Computed values

Q: What does r²SCAN+rVV10 give for monolayer InSe on Bi(0001)?
A: The unrelaxed work of separation is 0.249 J/m², the spacing is 3.30 Å, the work function of the contact is 4.13 eV and the change of vacuum level on adding the sheet is 0.201 eV.

Task: estimate the r²SCAN+rVV10 result for ML PtSe₂/Ir(111).
Answer: unrelaxed work of separation 1.65 J/m², spacing 2.32 Å, work function of the contact 5.63 eV and change of vacuum level on adding the sheet -0.538 eV

Q: What does r²SCAN+rVV10 give for ML PtSe₂/Bi(0001)?
A: The unrelaxed work of separation is 0.319 J/m², the spacing is 3.11 Å, the work function of the contact is 3.98 eV and the change of vacuum level on adding the sheet is 0.536 eV.

Task: estimate the r²SCAN+rVV10 result for ML WSe₂/Ca₂N.
Answer: unrelaxed work of separation 1.38 J/m², spacing 2.69 Å, work function of the contact 3.58 eV and change of vacuum level on adding the sheet 0.650 eV